Simulation summary

compound  symmetry  system  theory  remark  result
CoSi  P21/c, No. 14  -  HSE06  -  N(E) within ~0.2 eV of EF 0.067 states/eV per atom
Mo2CuNi  Pmm2, No. 25  -  OFR2  -  formation energy from the elements 0.1 eV atom⁻¹
Ca2NiAuN  P4/mmm, No. 123  -  r²SCAN+rVV10  doubtful: the average over energy may be far from the value at the Fermi level itself, and can even change the other way  N(E) within ~0.2 eV of EF 0.456 states/eV per atom
Hf8Pd  I4/mmm, No. 139  P = 3 GPa  SevenNet-l3i5 (machine-learned potential)  -  average volume per atom 21 Å^3/atom
CdHg2Zn2Se5  Imm2  -  PET-OMAD-S (machine-learned potential)  -  average volume per atom 26 Å^3/atom
Hf3Al2B4  R32, No. 155  -  r²SCAN+SOC  -  N(E) within ~0.2 eV of EF 0.114 states/eV per atom
Mg6SO3Se2  P1, No. 1  under biaxial strain of +3% in the (100) plane, other dimensions fixed  PBEsol  -  total (electronic + ionic) dielectric constant 10
Pb2Fe2OS2F2  I4/mmm, No. 139  -  PBEsol+SOC  -  magnetic moment 0.9 μB/atom
GeAsSe  Pnna  +2.25% uniaxial strain along [010]  r²SCAN+D3(BJ)  -  strain energy 2.138 meV per atom; applied uniaxial stress (σ > 0 for tension) 1.208 GPa
TaNb2As5  Cmc21, No. 36  -  HSE06  -  calculated band-gap energy 0.0 eV
CrAl2  P6/mmm, No. 191  -  HSE06  -  lowest zone-center optical phonon frequency (negative if imaginary) -139.3 1/cm
Ba2H3Br  P-3m1, No. 164  under +4.5% shear between [11-20] and [1-100]  GW (G0W0@PBE)  -  calculated lowest direct bandgap 3.849 eV
KAuSi2  P4/mmm, No. 123  -  SevenNet-0 (machine-learned potential)  -  average volume per atom 39 Å^3/atom
Ca3S2Se  P-3m1, No. 164  -  PET-OMat-S (machine-learned potential)  -  elastic stiffness constant C44 41.14 GPa; Poisson's ratio (Hill) 0.225; polycrystalline longitudinal sound velocity 5.840 km/s; transverse wave speed cT in a polycrystalline solid 3.480 km/s; θD^el 395.4 K
LaTaSe4  Cmc21, No. 36  -  r2SCAN  -  formation energy from the elements -1.3 eV atom⁻¹
Ba2HfTiRh2As4  C222  -  r2SCAN  -  N(E) within ~0.2 eV of EF 0.406 states/eV per atom